According to WC, Mg2 O6 Sc1 W1 (space group R3, No. 146) (R3-ordered, unlike-pair fraction 12%) (remark: doubtful: it includes the strain energy of another functional's geometry) has an energy relative to the R3 order with 100% unlike pairs of 158.7 meV/atom.
At the GGA-PBEsol level, KScIn2Br6 (space group R3) (R3 order with 60% unlike pairs) (remark: doubtful: a label or description may not fit the structure that was computed) shows an energy relative to the R3 order with 100% unlike pairs of -1.724 meV/atom.
At the r²SCAN level, KScBi2O6 (space group R3) (R3 order with 38% unlike pairs) shows an energy relative to the R3 order with 100% unlike pairs of -11.60 meV/atom.
At the RPA@r2SCAN level, Ag1 I1 Mg2 O6 (space group R3, No. 146) (R3-ordered, unlike-pair fraction 25%) shows an energy relative to the R3 order with 100% unlike pairs of 38.81 meV/atom.
According to PET-OMAD-S (machine-learned potential), LiNaPb2Cl6 (space group R3) (R3 order with 25% unlike pairs) has an energy relative to the R3 order with 100% unlike pairs of 12.10 meV/atom.
At the revTPSS level, ZnAl2SnO6 (space group R3) (R3 order with 77% unlike pairs) (remark: doubtful: it includes the strain energy of another functional's geometry) shows an energy relative to the R3 order with 100% unlike pairs of 9.296 meV/atom.
At the MACE-MPA-0 (machine-learned potential) level, Bi1 Li1 O6 Sc2 (space group R3, No. 146) (R3-ordered, unlike-pair fraction 25%) shows an energy relative to the R3 order with 100% unlike pairs of -6.329 meV/atom.